With r²SCAN, averaged at 300 K, over all directions, we obtain for AlBe₂CuS₄ [#31] a direction-averaged hole mass of 1.62 m0.
Calculations on Mg11CdZn12O24 [Pm] with r²SCAN+rVV10, averaged at 300 K yield a direction-averaged hole mass of 3.61 m0.
With r²SCAN+rVV10, without spin-orbit coupling, averaged at 300 K, over all directions, we obtain for TbCsTeI₂ [#62] a direction-averaged hole mass of 1.58 m0.
With r²SCAN+rVV10, without spin-orbit coupling, averaged at 300 K, over all directions, we obtain for Mg7Br12 [R-3] a direction-averaged hole mass of 4.86 m0.